With r2SCAN, we obtain for the (010) surface of CrPd2Au6 (space group C2/m) (4.0 Å film) (remark: not the ground state) a surface energy per unit area of 1.33 J/m^2.

Calculations on the (10-11) Au$_3$Al$_2$ surface (space group R-3m) (10.5 Å thick film) with OFR2 (remark: doubtful: it includes the strain energy of another functional's geometry) yield a surface energy per unit area of 1.00 J/m^2.